Calculated properties

Calculations on arsenic replacing silicon (As_Si) in Al3Ba3SiGe2 (No. 155) (site fraction 1/4) with PET-OMAD-S (machine-learned potential) yield a ΔE_sub of -0.65 eV.

With DFT-PBEsol, we obtain for a neutral Sn-on-C antisite (site 2 of 3) in SnSi4C3Ge2 (P3m1) (30-atom cell) a DOS near EF (about ±0.4 eV) of 0.145 states/eV per atom.